NiPtO4 [#164], 2/2 superlattice by DFT-HSE06 (remark: doubtful: it includes the strain energy of another functional's geometry) → formation energy per atom -0.5 eV/atom